First-principles data

We ran PBEsol on PtFeSc2 (P4/mmm) and found that its lowest q = 0 optical phonon frequency ν_opt (minus sign if imaginary) is 143.4 cm-1.
We ran PET-OMAD-S (machine-learned potential) on Nb2ZrC2 (Immm) and found that its lowest q = 0 optical phonon frequency ν_opt (minus sign if imaginary) is 187.6 cm-1.
We ran PBEsol on CoMn5 (P-62m) and found that its lowest q = 0 optical phonon frequency ν_opt (minus sign if imaginary) is 187.9 cm-1.
We ran PBEsol on TlRuF6 (R-3m) (remark: doubtful) and found that its lowest q = 0 optical phonon frequency ν_opt (minus sign if imaginary) is -28.25 cm-1.
We ran PBEsol on AgGeSiP3 (Cm) and found that its lowest q = 0 optical phonon frequency ν_opt (minus sign if imaginary) is 36.19 cm-1.
When MoWCr2N4 (P-6m2) is calculated with r²SCAN, the lowest q = 0 optical phonon frequency ν_opt (minus sign if imaginary) is 118.8 cm-1.
We ran PBEsol on HgP2 (P43212) and found that its lowest q = 0 optical phonon frequency ν_opt (minus sign if imaginary) is 31.35 cm-1.
When ordered Li2S0.5Se0.5 (P4/mmm) is calculated with PBEsol, the lowest q = 0 optical phonon frequency ν_opt (minus sign if imaginary) is 152.3 cm-1, the mean electronic dielectric constant ε_∞ is 4.193, the directionally averaged long-wavelength refractive index is 2.048 and the optical birefringence (extraordinary minus ordinary) is 0.001.